DFT results

Compound	System	Functional	Remark	Result
amorphous InGaZnO4 of low density (5.53 g/cm³)	H atom (neighbours Zn at 1.71 Å (which has 3 O), In at 2.15 Å (5 O); nearest O at 2.63 and 2.70 Å) at an O vacancy holding one H (charge -1; as H on metal; the missing O was bonded to 1 In, 1 Ga and 1 Zn; nearest metals Zn at 1.8 Å, In at 2.4 Å, Ga at 2.8 Å, In at 2.9 Å and Zn at 3.0 Å)	HSE06 on r2SCAN geometries	such values missed their lab check, which had only other elements; a learned potential made the glass; metals trap two of the electrons, and in HSE06 such forms are almost never as stable as charge +1; includes a lasting rearrangement of the glass	²H quadrupole coupling constant C_Q 0.052 MHz; ηQ 0.13
amorphous SiO2 with 4.1 OH per nm²	reaction Ru(acac)2(CO)2 → Ru(acac)2(CO)* + CO (Ru(acac)2(CO)2 = bis(acetylacetonato)dicarbonylruthenium) at a full inhibitor layer of (dimethylamino)trimethylsilane (bound by SiMe3(NMe2) + H* → SiC3H9* + C2H7N; 2.8 per nm²), 1.45 nm² cell	ωB97M-V//r2SCAN+rVV10	not checked against measurements; one patch of a glass that a learned potential made; the separated products may be too high; the slab has a lower form	energy of the separated products relative to the separated reactants 1.41 eV